With SOGGA11, we obtain for CuRhTa<sub>6</sub>W<sub>4</sub> [I4/mmm] a density of states N(E) averaged over approximately E<sub>F</sub> ± 0.4 eV of 0.749 states/eV per atom.

With LDA, we obtain for SSeTa<sub>6</sub> [Pm-3] a density of states N(E) averaged over approximately E<sub>F</sub> ± 0.4 eV of 0.505 states/eV per atom.

With r²SCAN, we obtain for In<sub>3</sub>Pd<sub>3</sub>Pt<sub>3</sub>ScZr<sub>2</sub> [Imm2] a density of states N(E) averaged over approximately E<sub>F</sub> ± 0.4 eV of 0.517 states/eV per atom and an ω<sub>max</sub>(Γ) of the simulation cell of 214.8 cm-1.

Calculations on TiNb2AlC2 [P63/mmc] with LDA yield a density of states N(E) averaged over approximately E<sub>F</sub> ± 0.4 eV of 0.312 states/eV per atom.

With optB88-vdW, we obtain for CaSiZn [Cmcm] a density of states N(E) averaged over approximately E<sub>F</sub> ± 0.4 eV of 0.280 states/eV per atom.

With vdW-DF-cx, we obtain for Fe<sub>2</sub>Pd<sub>2</sub>ScZr<sub>3</sub> [I4mm] a density of states N(E) averaged over approximately E<sub>F</sub> ± 0.4 eV of 0.825 states/eV per atom, a spin polarisation near the Fermi level of 11.13 % and a largest on-site spin moment of 1.081 μB.

Calculations on CoPt3Si8 [Pm-3m] with r²SCAN yield a density of states N(E) averaged over approximately E<sub>F</sub> ± 0.4 eV of 0.164 states/eV per atom.

Calculations on BaCu<sub>2</sub> [Cmmm] with HSEsol yield a density of states N(E) averaged over approximately E<sub>F</sub> ± 0.4 eV of 0.361 states/eV per atom.

With optB88-vdW, we obtain for NW [P6<sub>3</sub>mc] a density of states N(E) averaged over approximately E<sub>F</sub> ± 0.4 eV of 0.380 states/eV per atom.

Calculations on MnCoNi10 [C2/m] with AM05 yield a density of states N(E) averaged over approximately E<sub>F</sub> ± 0.4 eV of 1.323 states/eV per atom, a spin polarisation near the Fermi level of -47.13 % and a largest on-site spin moment of 2.986 μB.

With PBEsol, we obtain for Hf<sub>2</sub>InTi<sub>2</sub> [Immm] a density of states N(E) averaged over approximately E<sub>F</sub> ± 0.4 eV of 1.096 states/eV per atom, an ω<sub>max</sub>(Γ) of the simulation cell of 251.4 cm-1 and a mixing enthalpy with respect to Immm Ti<sub>4</sub>In and Immm Hf<sub>4</sub>In of -1.075 meV per atom.

Calculations on HfTi2S3Se2Te [Cm] with r²SCAN+D3(BJ) yield a density of states N(E) averaged over approximately E<sub>F</sub> ± 0.4 eV of 0.290 states/eV per atom, an ω<sub>max</sub>(Γ) of the simulation cell of 335.4 cm-1 and a mixing enthalpy with respect to Cm Hf<sub>3</sub>S<sub>3</sub>Se<sub>2</sub>Te and Cm Ti<sub>3</sub>S<sub>3</sub>Se<sub>2</sub>Te of 1.255 meV per atom.